First-principles data

Q: What does DFT-r2SCAN give for Ga₆AlN₃As₄ (space group R3m) (remark: doubtful: it includes the strain energy of another functional's geometry)?
A: The formation energy per atom is 0.01 eV per atom.

Task: estimate the PET-OMat-S (machine-learned potential) result for Tl₂LiAgBr₂Cl₂ (space group Pmm2).
Answer: formation energy per atom -1.10 eV per atom

Q: What does PET-OMat-S (machine-learned potential) give for Ta₂V₂CrRh (space group P1̄)?
A: The formation energy per atom is -0.14 eV per atom.

Q: What does DFT-PBEsol give for BaBi₂S₄ (space group Cmcm)?
A: The formation energy per atom is -0.92 eV per atom.

Q: What does TPSS give for Sr₂ScNbO₆ (space group P4/mbm) (remark: doubtful: it includes the strain energy of another functional's geometry)?
A: The formation energy per atom is -3.14 eV per atom.

Task: estimate the DFT-PBEsol result for TiCoNi2Al4 (space group P4/mmm).
Answer: formation energy per atom -0.50 eV per atom

Task: estimate the RPA@r2SCAN result for PbB₂S₄ (space group I422) (remark: doubtful: it includes the strain energy of another functional's geometry).
Answer: formation energy per atom -0.66 eV per atom

Q: What does DFT-PBEsol give for TaNbCo₄Mo₂ (space group P4̄m2)?
A: The formation energy per atom is 0.13 eV per atom.

Task: estimate the rev-vdW-DF2 result for Sb2O3 (space group Pmmn).
Answer: formation energy per atom -1.30 eV per atom
Experiment gives Sb2O3 (phase not stated) a formation enthalpy of -699.2 kJ/mol (298 K).

Q: What does DFT-HSE06 give for B₃AlP₃As (space group Pmm2) (remark: doubtful: it includes the strain energy of another functional's geometry)?
A: The formation energy per atom is -0.28 eV per atom.

Q: What does MS-PBEl give for Cr₃Ni (space group Cmmm) (remark: doubtful: it includes the strain energy of another functional's geometry)?
A: The formation energy per atom is 0.17 eV per atom.

Q: What does DFT-HSE06 give for BaZrPd2Sb2 (space group P-3m1) (remark: doubtful: it includes the strain energy of another functional's geometry)?
A: The formation energy per atom is -1.09 eV per atom.

Q: What does DFT-PBEsol give for RuCu₃Al₄ (space group P4/mmm)?
A: The formation energy per atom is -0.35 eV per atom.

Task: estimate the MACE-MPA-0 (machine-learned potential) result for Ca₂NiAu₃Ga₄ (space group P4̄m2).
Answer: formation energy per atom -0.53 eV per atom

Q: What does PET-OMAD-S (machine-learned potential) give for Ga₅Al₂N₇ (space group Imm2) (Imm2 ordered phase, 48% dissimilar pairs)?
A: The formation energy per atom is -0.86 eV per atom.

Q: What does DFT-r2SCAN give for HfW₃O₈ (space group C222)?
A: The formation energy per atom is -2.29 eV per atom.

Task: estimate the BLYP result for yttrium diselenide (space group P4₂/mnm).
Answer: formation energy per atom -1.40 eV per atom

Task: estimate the r2SCAN+D3(BJ) result for BiN₂F₅ (space group Immm).
Answer: formation energy per atom -1.44 eV per atom

Task: estimate the DFT-PBEsol result for BiSb₃Te₆ (space group C2/m) (C2/m ordered phase, 47% dissimilar pairs).
Answer: formation energy per atom -0.02 eV per atom

Task: estimate the DFT-HSE06 result for La₃HgO (space group Pm3̄m) (remark: doubtful: it includes the strain energy of another functional's geometry).
Answer: formation energy per atom -1.47 eV per atom

Task: estimate the GAM result for Sc₂FeZn₄Ge₂ (space group I4/mmm).
Answer: formation energy per atom -0.05 eV per atom

Task: estimate the RPA@PBEsol result for TaMnIrNi (space group Pmmm) (remark: doubtful: it includes the strain energy of another functional's geometry).
Answer: formation energy per atom -0.37 eV per atom

Task: estimate the PET-OMat-S (machine-learned potential) result for RuNiAl (space group P3m1).
Answer: formation energy per atom -0.04 eV per atom

Task: estimate the DFT-PBEsol result for MgPb₂ZnTe₄ (space group Pmm2).
Answer: formation energy per atom -0.30 eV per atom